Simulation summary

| Compound | Symmetry | Case | Method | Result |
|---|---|---|---|---|
| NbIrCo4 | F-43m | neutral Ir vacancy, 24-atom cell | DFT-r2SCAN | DOS within ~0.4 eV of E_F 0.935 states/eV per atom; degree of spin polarisation around E_F -53.57 %; total spin magnetic moment of the cell 26.3 Bohr magnetons; maximum local spin moment 1.843 Bohr magnetons |
| Ga2SiS(110) slab | I-42d, #122 | 7.8 Å thick layer | BEEF-vdW | theoretical bandgap energy 1.25 eV |
| BaMgAuSiGe | C2221, #20 | - | PET-MAD-S 1.6 (machine-learned potential) | G_H 40.81 GPa; polycrystalline Young's modulus (Hill) 99.79 GPa; maximum zone-centre vibrational frequency of the computational cell 310.8 cm-1; E_mix (ref. BaMgAuSi2 and BaMgAuGe2, both I-4m2) -0.758 meV atom⁻¹; Poisson's ratio from the Hill-averaged bulk and shear moduli 0.223; polycrystalline longitudinal sound velocity 4.114 km s⁻¹ |
| SrRhAs(11-20) slab | P63/mmc, #194 | 4.2 Å thick layer | DFT-r2SCAN | γ_surf 0.99 J/m^2 |
| Sr3YZn4 | P4/mmm, #123 | - | DFT-r2SCAN | cell parameter a 3.793 Å; lattice parameter c 15.21 Å |
| Co3PtAl4 | Im-3m, #229 | - | DFT (LDA) | DOS within ~0.4 eV of E_F 0.554 states/eV per atom; degree of spin polarisation around E_F 11.57 %; maximum local spin moment 0.367 Bohr magnetons |
| AuAl | P4/nmm, #129 | neutral Al vacancy (V_{Al}), supercell of 32 atoms | r2SCAN+SOC | DOS within ~0.4 eV of E_F 0.207 states/eV per atom |
| InAl2B2As5 | R3m, #160 | - | DFT-r2SCAN | cell parameter a 3.819 Å; lattice parameter c 48.08 Å; theoretical density 4.635 g/cm³; average nearest-neighbor distance 2.262 Å; minimum atomic pair distance r_min 2.074 Å |
| Zr2PdGe2 | C2/m | Si substituting for Ge (next to 1 Ge, 3 Pd and 5 Zr), 1 in 12 | HSE03 | DOS within ~0.4 eV of E_F 0.396 states/eV per atom |
| Ba3Fe2PbO9 | P-3m1, #164 | - | r2SCAN+rVV10 | DOS within ~0.4 eV of E_F 0.115 states/eV per atom; degree of spin polarisation around E_F 71.52 %; maximum local spin moment 3.376 Bohr magnetons |
| RbLiZnO2 | I-4m2, #119 | - | DFT-r2SCAN | E_form -1.68 eV per atom |
| In6P5As | C2, #5 | - | DD-PBE0 | theoretical widest gap in the density of states around E_F 0.964 eV; theoretical occupied-unoccupied gap 0.964 eV |